Calculated properties

LDA run on wz-AlN:Zn,Ti with 16.7% Zn and 16.7% Ti as percentages of all cation sites, (0001) film, +3% epitaxial strain, one Al32Zn8Ti8N48 SQS supercell, single-domain state (remark: not checked against measurements) finished: piezoelectric coefficient e33 = 2.99 C/m², piezoelectric coefficient e31 = -0.44 C/m², piezoelectric coefficient e15 = -0.11 C/m², effective thin-film piezoelectric coefficient e31,f = -2.41 C/m²